Relaxed structures from a DFT study of Na on Ga's site in Ga3AlAs4 (P-43m)

They can include metastable forms and reference structures, such as a clean host or a free molecule. Learned potentials proposed many of the starting structures, and made any amorphous part.

A periodic cell (Al12As48Ga35Na, charge -1, atomic moments summing to 0.6 μB), relaxed in r2SCAN:
96
Lattice="5.6712 11.3425 5.6712 5.6712 5.6712 -11.3425 -5.6712 11.3425 -5.6712" pbc="T T T"
Ga -0.001 14.199 -14.184
As 1.414 15.622 -12.77
Al 5.613 11.338 -11.368
Ga 2.815 14.183 -11.365
Al -0.065 16.997 -11.353
Ga 2.847 8.536 -11.339
Ga 2.897 19.807 -11.294
As 4.204 9.982 -9.988
As 1.393 12.786 -9.942
As -1.424 15.579 -9.9
As 4.252 15.587 -9.938
As 1.4 18.409 -9.94
As 7.085 18.419 -9.926
As 4.293 21.277 -9.896
Ga 2.817 11.334 -8.578
Ga 2.841 5.676 -8.467
Ga 0.015 8.502 -8.517
Ga -2.818 11.347 -8.518
Ga 0 14.176 -8.516
Ga 5.674 14.171 -8.509
Ga 2.836 17.007 -8.519
Ga 5.69 19.841 -8.49
Ga 2.834 22.691 -8.501
Na 5.831 8.7 -8.325
As 1.432 9.916 -7.1
As -1.377 12.749 -7.114
As 4.24 12.747 -7.113
As 1.421 15.594 -7.097
As 7.089 15.598 -7.092
As 4.26 18.416 -7.092
As 9.932 18.426 -7.076
As 1.411 21.267 -7.091
As 7.082 21.272 -7.097
As 4.254 24.113 -7.093
As 4.205 7.04 -7.036
As 7.395 10.225 -6.794
Ga 2.83 2.843 -5.67
Al -0.009 5.676 -5.657
Ga 2.816 8.438 -5.68
Ga -2.827 8.508 -5.683
Al 0.014 11.324 -5.694
Al -5.617 11.351 -5.672
Ga -2.839 14.102 -5.694
Ga 2.838 14.17 -5.683
Ga 8.518 14.198 -5.662
Al -0.004 17.002 -5.688
Al 5.682 17.014 -5.663
Ga 2.844 19.846 -5.683
Al 5.669 22.691 -5.682
Al 5.642 11.4 -5.616
As -1.386 9.908 -4.273
As 4.239 9.906 -4.269
As -4.215 12.729 -4.297
As 1.415 12.754 -4.264
As -1.418 15.575 -4.284
As 4.251 15.595 -4.26
As 9.934 15.625 -4.259
As 1.419 18.419 -4.28
As 7.105 18.424 -4.258
As 4.261 21.265 -4.267
As 1.389 7.084 -4.225
As 7.086 12.805 -4.214
Ga -2.845 11.331 -2.914
Ga -2.763 17.07 -2.879
Ga 0.04 19.871 -2.865
Ga 0 2.832 -2.826
Ga 2.813 5.653 -2.836
Ga -0.008 8.507 -2.84
Ga 5.671 8.504 -2.847
Ga 2.829 11.327 -2.847
Ga -0.004 14.174 -2.843
Ga 5.65 14.2 -2.801
Ga 2.835 17.015 -2.844
As 1.414 4.244 -1.402
As -1.428 7.117 -1.441
As 4.25 7.08 -1.43
As 1.414 9.92 -1.416
As -1.42 12.736 -1.441
As 4.237 12.748 -1.421
As 1.417 15.592 -1.424
As 7.066 15.6 -1.402
As 4.258 18.426 -1.426
As -1.37 18.483 -1.421
As 1.435 21.266 -1.441
Ga 2.834 8.497 -0.005
Al -0.004 11.337 -0.008
Al 5.669 11.347 -0.004
Ga 2.83 14.171 0.003
Al 0.011 17.021 -0.009
As 1.402 7.076 1.397
As 4.255 9.926 1.405
As 7.087 12.759 1.414
As 4.248 15.59 1.417
As 1.416 18.441 1.412
Ga 2.851 11.347 2.841
Ga 2.833 17.018 2.831

A periodic cell (Al12As48Ga35Na, charge -1, atomic moments summing to 0.6 μB), relaxed in r2SCAN:
96
Lattice="5.6712 11.3425 5.6712 5.6712 5.6712 -11.3425 -5.6712 11.3425 -5.6712" pbc="T T T"
Ga 2.819 22.672 -14.125
As 1.42 15.601 -12.771
As 4.232 18.424 -12.75
As 4.239 12.751 -12.749
Ga 2.845 8.559 -11.333
Al 5.616 11.323 -11.317
Ga 2.821 14.171 -11.339
Al 0.013 16.941 -11.272
Al 5.653 17.01 -11.34
Ga 2.826 19.904 -11.349
Al 5.664 22.678 -11.329
As 4.214 9.951 -9.945
As 7.074 12.736 -9.916
As 1.388 12.771 -9.928
As -1.442 15.553 -9.865
As 4.246 15.588 -9.919
As 1.419 18.435 -9.929
As 7.07 18.418 -9.913
As 4.26 21.263 -9.905
As 7.081 24.106 -9.923
Ga 2.843 11.347 -8.566
Ga -2.832 11.329 -8.497
Ga -0.005 14.147 -8.486
Ga 5.663 14.156 -8.496
Ga 2.827 17.007 -8.501
Ga 8.508 17.012 -8.488
Ga 5.661 19.848 -8.499
Ga 2.829 22.68 -8.505
Ga 8.487 22.679 -8.493
Ga 5.66 25.514 -8.494
Na 5.519 8.303 -8.341
As 1.416 9.934 -7.109
As -1.411 12.741 -7.079
As 4.252 12.735 -7.079
As 1.41 15.584 -7.086
As 7.082 15.586 -7.082
As 4.254 18.419 -7.081
As 9.92 18.42 -7.06
As 1.411 21.259 -7.086
As 7.063 21.256 -7.094
As 4.242 24.096 -7.075
As 7.114 9.967 -7.04
As 3.966 6.793 -6.801
Al -5.624 11.32 -5.682
Al -0.001 11.321 -5.669
Al 5.724 11.339 -5.667
Ga -2.851 14.134 -5.656
Ga 2.836 14.157 -5.672
Ga 8.507 14.166 -5.661
Al -0.017 16.979 -5.661
Al 5.667 16.997 -5.662
Ga 2.83 19.832 -5.667
Al 5.666 22.675 -5.668
Ga 2.776 8.536 -5.62
As -1.393 9.892 -4.253
As -4.206 12.673 -4.318
As 1.405 12.752 -4.25
As 9.928 15.597 -4.256
As 1.404 18.408 -4.267
As 7.081 18.432 -4.268
As 4.252 21.255 -4.253
As 1.381 7.076 -4.208
As 4.258 9.932 -4.249
As 7.074 12.778 -4.227
As -1.444 15.587 -4.241
As 4.244 15.585 -4.246
Ga -2.826 11.335 -2.885
Ga 8.431 16.944 -2.853
Ga 2.815 5.655 -2.805
Ga -0.027 8.495 -2.805
Ga 5.66 8.489 -2.831
Ga 2.82 11.326 -2.826
Ga 5.635 14.148 -2.816
Ga -0.022 14.164 -2.826
Ga 2.822 16.999 -2.831
Ga 0.001 19.824 -2.843
Ga 5.668 19.83 -2.828
As 1.395 4.242 -1.389
As 4.248 7.077 -1.401
As 1.403 9.914 -1.405
As 4.23 12.738 -1.395
As 1.403 15.589 -1.41
As 7.027 15.552 -1.392
As -1.406 18.433 -1.411
As 4.247 18.413 -1.411
As 1.415 21.233 -1.449
Ga 2.818 8.487 0.02
Al 5.66 11.32 0.01
Ga 2.816 14.165 0.016
Ga 8.493 14.159 0.019
Al 5.653 17.005 0.023
Ga 2.834 19.843 0.001
As 4.243 9.913 1.428
As 7.071 12.739 1.429
As 4.236 15.584 1.434
Ga 5.66 14.161 2.859

A periodic cell (Al6As24Ga17Na, charge +1, net moment 3 μB), relaxed in HSE06:
48
Lattice="-5.6712 -5.6712 5.6712 -5.6712 5.6712 5.6712 -5.6712 0 -11.3425" pbc="T T T"
As -7.346 1.149 -6.833
Ga -8.465 -2.806 -5.702
Al -5.608 -0.048 -5.615
Ga -8.568 2.872 -5.621
As -9.757 -4.41 -4.418
As -7.072 -1.436 -4.229
As -9.948 1.421 -4.221
Ga -8.452 0.045 -2.854
Ga -2.831 -0.011 -2.844
Ga -11.348 2.852 -2.825
Na -11.422 -2.94 -2.745
As -4.248 -1.405 -1.415
As -12.748 1.421 -1.434
As -7.053 1.445 -1.418
As -9.91 4.251 -1.423
As -9.77 -1.266 -1.294
Ga -8.466 -2.841 0.018
Al -11.344 0.042 0.015
Al -5.664 0.006 -0.007
Ga -8.489 2.84 -0.009
As -9.902 -4.243 1.421
As -12.724 -1.431 1.4
As -7.071 -1.392 1.429
As -9.909 1.444 1.419
As -4.257 1.426 1.407
As -7.08 4.264 1.405
Ga -11.312 -2.83 2.828
Ga -5.694 -2.845 2.829
Ga -2.898 -0.061 2.788
Ga -8.497 0.02 2.827
Ga -5.677 2.841 2.808
Ga -14.128 -0.032 2.852
Ga -11.322 2.827 2.865
As -7.1 -4.253 4.239
As -9.925 -1.39 4.227
As -7.086 1.442 4.24
As -4.289 -1.444 4.259
As -12.743 1.414 4.259
Ga -8.528 -2.84 5.634
Al -5.651 0.043 5.643
Al -5.706 5.652 5.633
Al -11.333 0 5.669
Ga -8.507 2.84 5.665
As -7.214 -1.272 6.947
As -9.941 1.442 7.076
As -7.086 4.249 7.083
Ga -8.538 0.04 8.508
As -9.927 -1.421 9.904

A periodic cell (Al6As24Ga17Na, net moment 2 μB), relaxed in HSE06:
48
Lattice="-5.6712 -5.6712 5.6712 -5.6712 5.6712 5.6712 -5.6712 0 -11.3425" pbc="T T T"
Ga -8.475 -0.02 -8.446
As -9.903 -1.478 -7.074
As -7.08 1.403 -7.091
As -9.934 4.198 -7.077
Ga -8.504 -2.935 -5.652
Al -5.72 -0.015 -5.695
Ga -8.505 2.732 -5.691
As -7.072 -1.476 -4.262
As -4.264 1.365 -4.259
As -9.932 -4.26 -4.249
As -9.946 1.394 -4.225
As -12.751 4.256 -4.247
Ga -8.423 0.021 -2.882
Ga -5.675 -2.837 -2.794
Na -11.344 -2.428 -2.828
Ga -2.834 -0.031 -2.837
Ga -11.341 2.836 -2.835
As -4.245 -1.43 -1.394
As -12.735 1.392 -1.445
As -7.05 1.434 -1.419
As -9.93 4.257 -1.423
As -9.622 -1.167 -1.114
Al -16.963 -0.011 0.027
Al -5.666 -0.013 0.006
Ga -8.519 2.831 -0.024
Ga -8.436 -2.928 0.066
Al -11.388 0.024 0.07
As -12.781 -1.475 1.402
As -7.067 -1.421 1.447
As -9.924 1.436 1.441
As -4.247 1.367 1.436
As -7.093 4.239 1.396
Ga -11.326 -2.841 2.795
Ga -14.208 -0.015 2.775
Ga -8.504 0 2.835
Ga -5.66 2.836 2.795
Ga -5.684 -2.843 2.874
As -9.943 -1.42 4.222
As -12.76 1.367 4.236
As -7.082 1.435 4.231
As -7.075 -4.306 4.258
Ga -8.574 -2.927 5.602
Al -5.617 0.022 5.603
Al -11.345 -0.014 5.667
Ga -8.489 2.83 5.693
As -7.385 -1.17 6.785
As -9.959 1.435 7.088
Ga -8.587 0.022 8.55

A periodic cell (Al6As24Ga17Na, charge -1, net moment 1 μB), relaxed in HSE06:
48
Lattice="-5.6712 -5.6712 5.6712 -5.6712 5.6712 5.6712 -5.6712 0 -11.3425" pbc="T T T"
Ga -8.513 -0.033 -8.458
As -7.115 1.344 -7.069
Ga -8.541 -2.935 -5.672
Al -5.749 -0.041 -5.681
Ga -8.529 2.734 -5.717
As -9.935 -4.301 -4.27
As -7.1 -1.492 -4.251
As -9.979 1.397 -4.261
As -4.276 1.367 -4.271
Ga -8.437 0.059 -2.909
Ga -5.686 -2.828 -2.784
Ga -2.833 -0.012 -2.838
Ga -11.355 2.83 -2.843
Na -11.179 -2.586 -2.632
As -12.774 1.399 -1.469
As -4.252 -1.415 -1.4
As -7.049 1.452 -1.43
As -9.943 4.26 -1.432
As -9.581 -1.079 -1.072
Al -16.97 -0.026 -0.009
Al -5.663 0.01 0.005
Ga -8.525 2.845 -0.03
Ga -8.444 -2.913 0.059
Al -11.415 0.063 0.059
As -12.772 -1.486 1.376
As -7.067 -1.411 1.445
As -1.421 -1.412 1.41
As -4.23 1.397 1.406
As -9.937 1.455 1.44
As -7.095 4.252 1.389
Ga -14.206 -0.038 2.743
Ga -11.309 -2.818 2.795
Ga -8.509 0.016 2.835
Ga -5.651 2.84 2.784
Ga -5.684 -2.851 2.874
As -9.934 -1.413 4.225
As -12.78 1.367 4.222
As -7.081 1.46 4.205
As -4.246 4.224 4.218
As -7.099 -4.283 4.269
As -4.281 -1.454 4.28
Al -5.743 -0.006 5.639
Ga -8.503 -2.811 5.662
Al -11.349 -0.002 5.654
Ga -8.5 2.825 5.679
As -7.141 -1.37 7.012
As -9.97 1.439 7.079
Ga -8.531 -0.02 8.427

A periodic cell (Al6As24Ga17Na, charge -2), relaxed in HSE06:
48
Lattice="-5.6712 -5.6712 5.6712 -5.6712 5.6712 5.6712 -5.6712 0 -11.3425" pbc="T T T"
As -7.08 -1.413 -9.923
Ga -8.52 -0.043 -8.447
As -9.948 -1.454 -7.051
As -7.153 1.296 -7.008
Ga -8.501 -2.907 -5.657
Ga -8.511 2.763 -5.685
Al -5.725 -0.043 -5.643
As -9.865 -4.364 -4.326
As -4.248 1.399 -4.271
As -7.101 -1.455 -4.207
As -9.94 1.41 -4.237
Na -11.345 -2.798 -2.824
Ga -5.688 -2.83 -2.782
Ga -8.49 0.018 -2.791
Ga -2.834 0.003 -2.837
Ga -11.342 2.824 -2.834
As -7.115 -4.266 -1.412
As -4.254 -1.406 -1.397
As -12.742 1.408 -1.433
As -7.044 1.454 -1.421
As -9.929 4.259 -1.419
As -9.826 -1.302 -1.304
Ga -8.497 -2.789 0.017
Al -16.956 -0.04 -0.025
Al -11.299 0.027 0.018
Al -5.663 0.018 0.016
Ga -8.514 2.841 -0.014
As -12.733 -1.453 1.378
As -4.222 1.406 1.411
As -7.084 4.265 1.397
As -7.067 -1.404 1.453
As -9.936 1.466 1.456
Ga -11.319 -2.828 2.798
Ga -14.163 -0.04 2.772
Ga -8.504 0.029 2.836
Ga -5.649 2.844 2.783
Ga -5.689 -2.831 2.873
As -9.942 -1.402 4.22
As -7.072 1.468 4.214
As -4.235 4.219 4.209
As -7.091 -4.274 4.269
Ga -8.51 -2.789 5.651
Al -11.348 0.018 5.657
Al -5.709 0.027 5.652
Ga -8.496 2.841 5.682
As -7.176 -1.307 6.974
As -9.962 1.451 7.091
Ga -8.515 0.015 8.458

A periodic cell (Al6As24Ga17Na, charge -1, net moment 1 μB), relaxed in HSE06:
48
Lattice="-5.6712 -5.6712 5.6712 -5.6712 5.6712 5.6712 -5.6712 0 -11.3425" pbc="T T T"
Ga -8.481 -0.041 -8.422
As -9.91 -1.486 -7.054
As -7.095 1.351 -7.051
As -9.909 4.187 -7.087
Al -5.706 -0.027 -5.655
Al -11.257 0.058 -5.721
Ga -8.471 2.744 -5.665
Ga -8.477 -2.923 -5.629
As -9.882 -4.332 -4.29
As -4.235 1.392 -4.265
As -7.082 -1.449 -4.212
As -9.902 1.406 -4.2
As -12.742 4.254 -4.239
Na -11.488 -2.644 -3.01
Ga -5.681 -2.838 -2.784
Ga -8.472 -0.014 -2.762
Ga -2.835 -0.016 -2.836
Ga -14.238 0.057 -2.765
Ga -11.326 2.829 -2.826
As -4.246 -1.418 -1.388
As -12.703 1.403 -1.408
As -7.038 1.443 -1.405
As -9.917 4.258 -1.41
As -9.867 -1.359 -1.348
Ga -8.51 -2.806 0.001
Al -16.941 -0.04 0.009
Al -11.268 -0.003 0.03
Al -5.665 -0.003 0.018
Ga -8.506 2.832 -0.006
As -12.726 -1.449 1.396
As -7.079 -1.415 1.444
As -4.229 1.368 1.444
As -7.076 4.254 1.406
As -9.923 1.455 1.462
Ga -11.322 -2.85 2.802
Ga -14.166 -0.03 2.789
Ga -8.496 0.019 2.838
Ga -5.646 2.837 2.791
Ga -5.7 -2.823 2.872
As -9.935 -1.41 4.228
As -7.067 1.449 4.239
As -7.065 -4.305 4.264
As -12.774 1.397 4.269
Ga -8.559 -2.907 5.613
Al -11.342 0.008 5.668
Ga -8.486 2.843 5.696
As -7.399 -1.099 6.766
As -9.956 1.45 7.103

A periodic cell (Al6As24Ga17Na, charge +2), relaxed in HSE06:
48
Lattice="-5.6712 -5.6712 5.6712 -5.6712 5.6712 5.6712 -5.6712 0 -11.3425" pbc="T T T"
Ga -8.481 -0.021 -8.474
As -9.939 4.202 -7.068
As -7.136 1.372 -7.043
Ga -8.497 -2.894 -5.675
Al -11.264 0.017 -5.738
Al -5.689 -0.018 -5.688
Ga -8.515 2.783 -5.667
As -9.897 -4.259 -4.275
As -7.068 -1.48 -4.269
As -9.949 1.391 -4.211
As -4.259 1.362 -4.243
As -12.748 4.256 -4.249
Ga -8.415 0.014 -2.891
Ga -5.645 2.807 -2.858
Na -11.369 -2.414 -2.802
Ga -2.832 -0.046 -2.837
Ga -11.342 2.854 -2.833
As -12.73 1.388 -1.457
As -4.248 -1.441 -1.417
As -7.056 1.431 -1.4
As -9.925 4.256 -1.427
As -9.564 -1.129 -1.057
Al -16.986 0 0.027
Al -5.659 -0.023 -0.011
Ga -8.509 2.845 -0.031
Ga -8.45 -2.965 0.051
Al -11.4 0.029 0.071
As -12.767 -1.469 1.426
As -7.071 -1.402 1.433
As -9.896 1.436 1.423
As -4.259 1.366 1.431
As -7.086 4.226 1.422
Ga -5.699 -2.872 2.847
Ga -14.209 -0.006 2.794
Ga -8.502 -0.001 2.831
Ga -5.656 2.819 2.808
Ga -11.346 2.817 2.869
As -7.08 -4.309 4.243
As -4.247 -1.482 4.237
As -9.94 -1.404 4.227
As -12.746 1.361 4.24
As -7.108 1.426 4.254
Ga -8.559 -2.956 5.607
Al -11.348 -0.028 5.679
Ga -8.493 2.845 5.696
As -7.436 -1.13 6.728
As -9.953 1.435 7.063
Ga -8.591 0.023 8.551

A periodic cell (Al6As24Ga17Na, charge +2), relaxed in HSE06 with forces of up to 0.10 eV/Å left:
48
Lattice="-5.6712 -5.6712 5.6712 -5.6712 5.6712 5.6712 -5.6712 0 -11.3425" pbc="T T T"
As -7.311 1.185 -6.889
Ga -8.451 -2.799 -5.713
Al -5.62 -0.045 -5.628
Ga -8.56 2.859 -5.629
As -9.711 -4.472 -4.447
As -7.072 -1.44 -4.229
As -9.944 1.416 -4.223
As -4.241 1.411 -4.249
Ga -8.429 0.063 -2.871
Na -11.365 -2.773 -2.806
Ga -2.832 -0.018 -2.841
Ga -11.341 2.855 -2.833
As -4.243 -1.412 -1.414
As -12.738 1.419 -1.44
As -7.053 1.449 -1.411
As -9.918 4.241 -1.413
As -9.687 -1.195 -1.202
Ga -8.445 -2.886 0.048
Al -5.668 -0.007 -0.016
Ga -8.495 2.835 -0.003
Al -11.372 0.055 0.051
As -12.731 -1.448 1.413
As -7.07 -1.393 1.433
As -9.904 1.44 1.433
As -4.271 1.407 1.408
As -7.089 4.256 1.411
Ga -11.304 -2.842 2.832
Ga -5.702 -2.845 2.833
Ga -2.893 -0.057 2.781
Ga -8.5 0.007 2.832
Ga -5.681 2.835 2.802
Ga -14.118 -0.063 2.889
Ga -11.322 2.828 2.868
As -7.096 -4.26 4.244
As -9.934 -1.391 4.231
As -7.097 1.44 4.239
As -4.265 4.233 4.238
As -4.281 -1.446 4.257
As -12.738 1.404 4.261
Ga -8.561 -2.884 5.617
Al -5.633 0.052 5.627
Al -5.729 5.625 5.631
Al -11.339 -0.009 5.681
Ga -8.512 2.833 5.669
As -7.323 -1.196 6.869
As -9.953 1.446 7.079
As -7.096 4.238 7.086
Ga -8.576 0.062 8.543

A periodic cell (Al6As24Ga17Na, charge +4), relaxed in HSE06:
48
Lattice="-5.6712 -5.6712 5.6712 -5.6712 5.6712 5.6712 -5.6712 0 -11.3425" pbc="T T T"
As -7.398 1.099 -6.779
Ga -8.446 -2.788 -5.729
Al -11.297 0.045 -5.703
Al -5.562 -0.028 -5.621
Ga -8.582 2.869 -5.602
As -9.658 -4.509 -4.522
As -7.083 -1.422 -4.257
As -9.965 1.402 -4.191
Ga -8.44 0.046 -2.863
Na -11.356 -2.896 -2.791
Ga -2.824 -0.015 -2.841
Ga -11.35 2.882 -2.824
As -12.739 1.401 -1.46
As -4.239 -1.394 -1.418
As -7.059 1.449 -1.4
As -9.909 4.247 -1.423
As -9.67 -1.19 -1.172
Ga -8.448 -2.898 0.041
Al -11.384 0.048 0.037
Al -5.669 -0.003 -0.015
Al -0.081 -0.022 -0.047
Ga -8.489 2.845 -0.011
As -9.905 -4.237 1.445
As -12.73 -1.454 1.41
As -7.07 -1.37 1.432
As -9.89 1.442 1.413
As -4.282 1.43 1.418
As -7.093 4.262 1.416
Ga -5.697 -2.843 2.805
Ga -8.503 0.01 2.831
Ga -2.885 -0.039 2.751
Ga -5.703 2.836 2.814
Ga -11.309 -2.842 2.852
Ga -14.125 -0.035 2.888
Ga -11.296 2.835 2.861
As -7.092 -4.239 4.227
As -9.938 -1.376 4.23
As -12.727 1.425 4.242
As -4.278 -1.44 4.256
As -7.117 1.434 4.259
As -4.253 4.237 4.252
Ga -8.549 -2.893 5.617
Al -11.341 -0.009 5.678
Ga -8.517 2.842 5.671
As -7.321 -1.21 6.858
As -9.951 1.449 7.061
As -7.092 4.243 7.085
Ga -8.569 0.044 8.523

A periodic cell (Al6As24Ga17Na, charge +1, net moment 1 μB), relaxed in HSE06 with forces of up to 0.12 eV/Å left:
48
Lattice="-5.6712 -5.6712 5.6712 -5.6712 5.6712 5.6712 -5.6712 0 -11.3425" pbc="T T T"
As -9.909 -1.479 -7.078
As -7.301 1.156 -6.873
Ga -8.52 -2.923 -5.639
Al -5.591 -0.081 -5.637
Ga -8.559 2.855 -5.638
As -7.072 -1.473 -4.265
As -12.724 4.24 -4.281
As -9.968 -4.22 -4.204
As -9.944 1.4 -4.228
As -4.231 1.395 -4.249
Ga -8.412 0.033 -2.892
Ga -2.815 -0.029 -2.838
Ga -11.35 2.837 -2.823
Na -11.51 -2.564 -2.665
As -4.233 -1.422 -1.407
As -12.75 1.405 -1.43
As -7.037 1.432 -1.428
As -9.889 4.239 -1.449
As -9.636 -1.183 -1.164
Ga -8.418 -2.911 0.044
Al -16.956 0.025 0.025
Al -11.366 0.045 0.045
Al -5.658 -0.014 -0.009
Ga -8.491 2.825 -0.026
As -12.754 -1.433 1.401
As -7.06 -1.413 1.434
As -9.907 1.443 1.428
As -4.254 1.4 1.411
As -7.08 4.244 1.392
Ga -11.323 -2.836 2.796
Ga -5.685 -2.844 2.847
Ga -2.866 -0.089 2.773
Ga -14.196 0.019 2.774
Ga -8.5 -0.003 2.822
Ga -5.666 2.841 2.801
Ga -11.323 2.834 2.872
As -7.064 -4.292 4.246
As -9.936 -1.415 4.213
As -12.742 1.38 4.229
As -7.084 1.431 4.218
As -4.265 4.241 4.242
Ga -8.554 -2.91 5.584
Al -5.613 0.036 5.591
Al -11.336 -0.013 5.658
Ga -8.487 2.827 5.669
As -7.345 -1.182 6.799
As -9.949 1.44 7.07
Ga -8.566 0.045 8.53

A periodic cell (Al6As24Ga17Na, charge +1, net moment 3 μB), relaxed in DD-RSH-CAM:
48
Lattice="-5.6712 -5.6712 5.6712 -5.6712 5.6712 5.6712 -5.6712 0 -11.3425" pbc="T T T"
As -7.334 1.152 -6.836
Ga -8.469 -2.804 -5.698
Al -5.606 -0.046 -5.617
Ga -8.564 2.874 -5.625
As -9.772 -4.403 -4.412
As -7.067 -1.433 -4.232
As -9.949 1.422 -4.225
Ga -8.456 0.041 -2.857
Ga -2.831 -0.011 -2.844
Ga -11.349 2.851 -2.824
Na -11.424 -2.943 -2.743
As -4.25 -1.403 -1.411
As -12.748 1.421 -1.429
As -7.053 1.44 -1.418
As -9.912 4.254 -1.422
As -9.784 -1.27 -1.3
Ga -8.47 -2.842 0.013
Al -11.347 0.041 0.014
Al -5.665 0.006 -0.008
Ga -8.49 2.84 -0.01
As -9.905 -4.245 1.419
As -12.722 -1.428 1.399
As -7.071 -1.39 1.424
As -9.913 1.44 1.416
As -4.259 1.424 1.404
As -7.078 4.266 1.402
Ga -11.312 -2.83 2.83
Ga -5.695 -2.845 2.828
Ga -2.894 -0.058 2.786
Ga -8.497 0.019 2.827
Ga -5.677 2.841 2.808
Ga -14.133 -0.028 2.851
Ga -11.322 2.826 2.867
As -7.097 -4.255 4.242
As -9.925 -1.388 4.233
As -7.083 1.439 4.244
As -4.29 -1.44 4.26
As -12.741 1.41 4.261
Ga -8.523 -2.84 5.638
Al -5.647 0.042 5.644
Al -5.706 5.654 5.635
Al -11.332 0 5.67
Ga -8.505 2.839 5.666
As -7.198 -1.278 6.954
As -9.941 1.437 7.074
As -7.082 4.251 7.08
Ga -8.533 0.036 8.51
As -9.931 -1.417 9.907

A periodic cell (Al6As24Ga17Na, net moment 2 μB), relaxed in DD-RSH-CAM:
48
Lattice="-5.6712 -5.6712 5.6712 -5.6712 5.6712 5.6712 -5.6712 0 -11.3425" pbc="T T T"
As -7.078 -1.412 -9.921
Ga -8.47 -0.016 -8.445
As -9.903 -1.473 -7.073
As -7.064 1.411 -7.096
As -9.937 4.201 -7.072
Al -5.719 -0.014 -5.697
Ga -8.502 2.733 -5.694
Ga -8.507 -2.934 -5.65
As -7.069 -1.474 -4.266
As -4.268 1.361 -4.26
As -9.947 -4.252 -4.244
As -9.948 1.392 -4.228
Ga -8.427 0.016 -2.883
Ga -5.675 -2.835 -2.793
Na -11.344 -2.421 -2.828
Ga -2.834 -0.032 -2.837
Ga -11.341 2.837 -2.834
As -4.246 -1.427 -1.39
As -12.733 1.391 -1.441
As -7.049 1.43 -1.418
As -9.932 4.26 -1.421
As -9.634 -1.171 -1.117
Al -16.965 -0.01 0.029
Al -5.668 -0.013 0.006
Ga -8.519 2.828 -0.026
Ga -8.442 -2.932 0.061
Al -11.39 0.022 0.068
As -12.782 -1.471 1.4
As -7.069 -1.421 1.441
As -9.928 1.434 1.438
As -4.25 1.363 1.436
As -7.091 4.242 1.392
Ga -11.326 -2.839 2.796
Ga -14.213 -0.011 2.775
Ga -8.504 0 2.835
Ga -5.66 2.838 2.795
Ga -5.685 -2.841 2.872
As -9.941 -1.419 4.228
As -12.757 1.363 4.237
As -7.077 1.433 4.233
As -7.071 -4.31 4.259
Ga -8.569 -2.931 5.607
Al -5.616 0.02 5.605
Al -11.343 -0.014 5.667
Ga -8.488 2.828 5.693
As -7.372 -1.175 6.789
As -9.96 1.431 7.087
Ga -8.582 0.017 8.55

A periodic cell (Al6As24Ga17Na, charge -1, net moment 1 μB), relaxed in DD-RSH-CAM:
48
Lattice="-5.6712 -5.6712 5.6712 -5.6712 5.6712 5.6712 -5.6712 0 -11.3425" pbc="T T T"
Ga -8.508 -0.029 -8.458
As -7.099 1.351 -7.076
Ga -8.547 -2.935 -5.669
Al -5.749 -0.041 -5.683
Ga -8.525 2.734 -5.722
As -9.952 -4.293 -4.263
As -7.098 -1.491 -4.255
As -9.982 1.397 -4.266
As -4.281 1.362 -4.272
Ga -8.441 0.054 -2.912
Ga -5.686 -2.827 -2.782
Ga -2.833 -0.014 -2.838
Ga -11.355 2.83 -2.843
Na -11.172 -2.579 -2.626
As -12.774 1.399 -1.465
As -4.253 -1.413 -1.395
As -7.048 1.447 -1.431
As -9.945 4.263 -1.43
As -9.588 -1.077 -1.07
Al -16.971 -0.024 -0.007
Al -5.665 0.01 0.004
Ga -8.525 2.842 -0.031
Ga -8.45 -2.918 0.054
Al -11.418 0.062 0.057
As -12.772 -1.483 1.374
As -7.069 -1.411 1.439
As -1.419 -1.41 1.408
As -4.231 1.393 1.403
As -9.943 1.453 1.438
As -7.093 4.254 1.385
Ga -14.212 -0.035 2.741
Ga -11.309 -2.817 2.795
Ga -8.509 0.017 2.833
Ga -5.65 2.841 2.784
Ga -5.685 -2.85 2.874
As -9.933 -1.412 4.231
As -12.779 1.361 4.222
As -7.077 1.457 4.207
As -4.248 4.227 4.221
As -7.097 -4.287 4.271
As -4.282 -1.449 4.282
Al -5.742 -0.006 5.64
Ga -8.498 -2.812 5.666
Al -11.348 -0.002 5.654
Ga -8.499 2.823 5.68
As -7.125 -1.376 7.018
As -9.972 1.435 7.079
Ga -8.527 -0.023 8.428

A periodic cell (Al6As24Ga17Na, charge -2), relaxed in DD-RSH-CAM:
48
Lattice="-5.6712 -5.6712 5.6712 -5.6712 5.6712 5.6712 -5.6712 0 -11.3425" pbc="T T T"
As -7.077 -1.41 -9.926
Ga -8.517 -0.041 -8.447
As -9.949 -1.451 -7.048
As -7.14 1.3 -7.013
Ga -8.505 -2.906 -5.653
Ga -8.508 2.765 -5.69
Al -5.724 -0.044 -5.644
As -9.879 -4.36 -4.321
As -4.25 1.394 -4.275
As -7.099 -1.454 -4.209
As -9.941 1.41 -4.242
Na -11.345 -2.797 -2.823
Ga -5.689 -2.83 -2.779
Ga -8.494 0.016 -2.794
Ga -2.834 0.001 -2.837
Ga -11.342 2.824 -2.834
As -7.116 -4.27 -1.409
As -4.256 -1.404 -1.393
As -12.741 1.409 -1.428
As -7.042 1.45 -1.421
As -9.932 4.263 -1.417
As -9.838 -1.303 -1.308
Ga -8.501 -2.79 0.013
Al -16.957 -0.04 -0.024
Al -11.301 0.027 0.018
Al -5.665 0.018 0.016
Ga -8.515 2.838 -0.015
As -12.733 -1.45 1.376
As -7.067 -1.404 1.448
As -4.221 1.402 1.408
As -7.083 4.267 1.392
As -9.94 1.465 1.455
Ga -11.318 -2.828 2.796
Ga -14.167 -0.038 2.772
Ga -8.504 0.029 2.836
Ga -5.648 2.844 2.78
Ga -5.69 -2.831 2.875
As -9.942 -1.401 4.225
As -7.067 1.467 4.215
As -4.237 4.221 4.211
As -7.089 -4.279 4.273
Ga -8.506 -2.79 5.655
Al -11.346 0.018 5.657
Al -5.707 0.028 5.652
Ga -8.495 2.839 5.683
As -7.163 -1.309 6.978
As -9.963 1.448 7.091
Ga -8.511 0.012 8.461
